We ran MS-B86bl on the neutral point defect $\mathrm{Mg_{Al}}$ in CaMg$_8$Al$_4$ [No. 12] (periodic cell with 26 atoms) and found that its density of states within about 0.4 eV of the Fermi level is 0.385 states/eV per atom.
We ran DFT-PBEsol on G-phase MnAl$_{12}$ and found that its density of states within about 0.4 eV of the Fermi level is 0.305 states/eV per atom.